The (001) surface of rock-salt LiCl [Fm-3m] (10.1 Å film) was studied in PBE+D3(BJ), where its surface energy equals 0.4 J/m². Within PBEsol, the (100) surface of GaAlN2 [P-4m2] (11.0 Å film) is found to have a mean distance to the nearest neighbour of 1.881 Å, a distance between the film's outermost nuclei of 9.498 Å and a shortest distance between two atoms of 1.793 Å. Ge on the N site in a sheet of BN (substitution level 1/16) was studied in r2SCAN, where its net spin moment of the cell equals 1 μB and its largest spin moment on one atom equals 0.358 μB. P on the O site in pyrite-type HAlO$_2$ (substitution level 1/16) was studied in PBE+D3, where its net spin moment of the cell equals 1 μB and its largest spin moment on one atom equals 0.795 μB.